## Li4OCl2 (I4/mmm)
vdW-DF3-opt2 results
volume per atom: 13.2 Å³/atom

## ordered InP0.25As0.75(11-20) surface (R-3m), 4.0 Å thick layer
r2SCAN results
nearest-neighbor distance averaged over all atoms: 2.575 Å
distance between the top and bottom atomic planes of the slab: 2.431 Å
shortest nearest-neighbor distance: 2.521 Å

## La6As3TeSe2 (P-1), neutral As vacancy (site 2 of 2), 36 atoms per supercell, pure elements as reference
PET-OMat-S (machine-learned potential) results
ΔE_f: 4.02 eV

## Ta3V2C5(110) surface (I4/mmm), 6.5 Å thick layer
r2SCAN results
nearest-neighbor distance averaged over all atoms: 2.088 Å
distance between the top and bottom atomic planes of the slab: 4.546 Å
shortest nearest-neighbor distance: 1.964 Å

## LaCu2P2, slab cut parallel to the (10-11) plane, thickness t ≈ 12 Å (ordered-cell indices), Gd substitution at the outermost La sites
r2SCAN results
work function φ: 4.43 eV

## Cd5OS4 (I-4m2), (100) surface, 8.1 Å film
r2SCAN+D3(BJ) results
remark: doubtful: the cells may differ in a second way, such as a distortion that only some of them made, so their differences needn't come from the stated change
CBM depth below vacuum: 4.41 eV

## Na2Li2SrP2 (R-3m), (11-20) surface, 11.1 Å film
HSE06 results
CBM depth below vacuum: 2.34 eV

## V2FePt3(010) surface (Cmmm), 11.3 Å thick layer
PBEsol+DMFT results
remark: not the ground state
maximum long-time d-shell magnetic moment in the paramagnetic phase: 2.385 μB
maximum instantaneous local moment of a d shell: 2.834 μB

## ordered Ba0.5Sr0.5IrRh2In4 (P2/m)
HSE06 results
mean density of states in a window of roughly ±0.4 eV centred on E_F: 0.401 states/eV per atom
ΔH_mix relative to BaIrRh2In4 (R-3m) and SrIrRh2In4 (R-3m): 0.788 meV/atom

## alpha-tin(II) sulfide (Pnma), substitutional Re on the Sn site, 1 in every 16 substituted
PBEsol results
remark: doubtful: the moment doesn't fit the electron count, so bands are partly filled on this k-mesh
total magnetic moment per cell: 0.889 μB
maximum atom-resolved spin moment: 0.502 μB

## AuBiAs (P213)
r2SCAN results
cell parameter a: 6.610 Å
ρ: 11.06 g cm⁻³
nearest-neighbor distance averaged over all atoms: 2.683 Å
shortest nearest-neighbor distance: 2.635 Å

## Rh3Ga(111) surface (Pm-3m), 8.8 Å thick layer
r2SCAN+SOC results
work function φ: 4.94 eV